Task: estimate the HSE result for monoclinic GaI2Br in P21/c.
Answer: calculated bandgap energy 3.43 eV

Q: What does HSE give for tetragonal magnesium fluoride in I4/m?
A: The enthalpy of formation is -3.64 eV per atom.
Experiment gives MgF2 (P42/mnm) a formation enthalpy of -264 kcal/mol (298 K).

Q: What does the Bethe-Salpeter equation (on r²SCAN's bands) give for cubic HeAl2F6 in Fd-3m?
A: The BSE binding energy of the lowest singlet exciton is 2.672 eV, the first bright exciton energy above S1 is 411 meV, the total oscillator strength f_tot of the first bright exciton is 12.74 per nm³, the lowest bright exciton oscillator strength for optimally polarised light is 12.7 per nm³ and the singlet–triplet energy gap ΔEST is 343.4 meV.

Q: What does r²SCAN give for rhombohedral TiTaCo4Al2 in R-3m?
A: The FM stabilisation energy against the most favourable competing order is 46 meV per magnetic atom.